Simulation summary

Formula, Symmetry, Theory, Result
LuZn2, Fd-3m, DFT (r2SCAN), modulus of rigidity 48.7 GPa; Young's modulus E 122 GPa
FeK3O5, I4/mcm, DFT (r2SCAN), density 2.81 g cm⁻³; E_coh 3.78 eV/atom